rVV10 gives C26H16O2 (P21/c) (at 0.5 GPa) a mh* (harmonic average over directions) of 1.613 m_0.

DFT (r2SCAN) predicts that NaRbLa2O4 (P-6m2) (remark: doubtful) has a mh* (harmonic average over directions) of 1.739 m_0.

DFT (LDA) gives HI2Sc (R3m, No. 160) a mh* (harmonic average over directions) of 1.328 m_0.

r2SCAN+D3(BJ) predicts that stibnite (S3Sb2) (+1.5% shear, axes [001] and [010]) has a mh* (harmonic average over directions) of 0.654 m_0, a strain energy of 0.557 meV per atom and a τ_shear of 0.486 GPa.

DFT (r2SCAN) gives ordered LiSrAs0.75P0.25 (Pm, No. 6) (P = 2 GPa) a mh* (harmonic average over directions) of 0.354 m_0.

DFT (r2SCAN) gives CaIn2BaCl6 (R3) a mh* (harmonic average over directions) of 4.047 m_0.

DFT-PBEsol predicts that AsCaO6P (P312, No. 149) (using the CaSbAsO6 cell parameters) (remark: doubtful) has a mh* (harmonic average over directions) of 4.004 m_0.

DFT-PBEsol gives Ag2CaS2 (P-3m1, No. 164) (P = 5 GPa) a mh* (harmonic average over directions) of 0.374 m_0 and a median photon energy of the optical transitions of 4.979 eV.

DFT-PBEsol predicts that Ba2LaO6Ta (R-3, No. 148) (-0.75% [1-100] uniaxial strain) (remark: doubtful) has a mh* (harmonic average over directions) of 1.471 m_0.

DFT (LDA) predicts that Cl5Rb2Tl (I4mm, No. 107) (remark: doubtful) has a mh* (harmonic average over directions) of 1.283 m_0.

rVV10 predicts that C16H14IN3S2 (P1, No. 1) (P = 4.5 GPa) (remark: doubtful: the cell isn't fully relaxed) has a mh* (harmonic average over directions) of 5.393 m_0.

DFT (r2SCAN) gives Rb2MoOCl5 (I4mm) (on the lattice of K2MoOCl5) a mh* (harmonic average over directions) of 2.280 m_0 and a largest local spin magnetic moment μ_spin of 0.876 μ_B.

DFT-PBEsol predicts that Ba2O6PbU (Fm-3m, No. 225) has a mh* (harmonic average over directions) of 1.988 m_0.

r2SCAN+rVV10 gives ZnMn2TiO6 (R3) (-1.5% biaxial strain in the (0001) plane) (remark: doubtful) a mh* (harmonic average over directions) of 2.139 m_0.

DFT (r2SCAN) predicts that AsBa4Br2Sb (I-4m2, No. 119) has a mh* (harmonic average over directions) of 0.484 m_0, a Voigt–Reuss–Hill shear modulus of 15.66 GPa, a modulus of elasticity (Hill average) of 39.10 GPa, a c11 of 70.91 GPa and a c12 of 9.85 GPa.

r2SCAN-L gives CuO7ScV2 (C2, No. 5) a mh* (harmonic average over directions) of 3.602 m_0.

TASK predicts that C38H22 (P2_1/c, No. 14) (P = 2 GPa) has a mh* (harmonic average over directions) of 2.518 m_0.

r2SCAN+D3(BJ) gives Hf2SSe5Sn (P3m1, No. 156) (under biaxial strain of +2% in the (0001) plane) a mh* (harmonic average over directions) of 0.708 m_0, a strain energy of 8.819 meV per atom and a mean in-plane normal stress in the tension-positive convention of 2.787 GPa.

DFT-PBEsol predicts that ordered Ga0.75Al0.25As (Cm, No. 8) has a mh* (harmonic average over directions) of 0.124 m_0.

optPBE-vdW predicts that ordered Sn0.5Ge0.5O2 (Cm, No. 8) (remark: doubtful) has a mh* (harmonic average over directions) of 8.175 m_0.

DFT-PBEsol gives LiCa2AgCl6 (R3) (at 1.5 GPa) (remark: doubtful) a mh* (harmonic average over directions) of 3.388 m_0.

hybrid DFT (HSE06) gives BiBr6Cs2K (Fm-3m, No. 225) (remark: doubtful) a mh* (harmonic average over directions) of 1.998 m_0.

BLYP predicts that Sn3HfO8 (C222) (on the lattice of Sn3GeO8) has a mh* (harmonic average over directions) of 2.175 m_0.

TASK gives LiZrRhGe (F-43m) (remark: doubtful) a mh* (harmonic average over directions) of 0.846 m_0.